| Formula | Space group | Theory | Remark | Result |
|---|---|---|---|---|
| Cd3In2O6 | R3m | MACE-MPA-0 (machine-learned potential) | - | shear modulus (Hill average) 25.26 GPa; Young's modulus (Hill average) 70.52 GPa; elastic constant C11 150.4 GPa; elastic constant C12 110.2 GPa; elastic constant C13 80.67 GPa; elastic constant C33 172.3 GPa |
| Mn4Ir3PtSn4 | P-43m | TM | not the ground state | magnetic moment 1.2 μB per atom |